Computed values

According to r2SCAN+rVV10, a Mo atom (in Cl3MoO; bonded to O and 3 Cl, and to 3 Rh of the surface) of the adsorbed product of the step MoOCl4 → MoOCl3* + Cl* on clean Rh(111) (surface concentration Γ = 1.01 nm⁻²) (remark: the product may have lower forms) has a Mo-O bond distance of 1.68 Å, a shortest Mo–Cl bond length of 2.41 Å, a largest bonded Mo–Cl distance of 2.63 Å, a d_min(Mo_ads–Rh_surf) of 2.38 Å, a maximum bond length r_max(Mo–Rh_surf) of 3.03 Å and a height along the surface normal, measured from the adsorbate-free slab's topmost heavy atom of 2.2 Å.